{"formula": "Ti2Pt2InBi", "sg": "I-42d", "xc": "r²SCAN+SOC", "remark": "doubtful", "effective mass of electrons [m0]": 0.78}
{"formula": "Co7Al", "sg": "Fm-3m", "case": "cobalt-site rhodium (next to 12 Co), site fraction 1/28", "xc": "r²SCAN", "energy of substitution [eV]": 0.01}